* ordered Sc0.25Al0.75N (Cm), Ca interstitial: r²SCAN voltage for inserting one calcium atom -2.80 V, ΔV on adding one Ca atom 27.1 Å^3, Δμ_tot of the cell upon incorporation of a single Ca atom 2 Bohr magnetons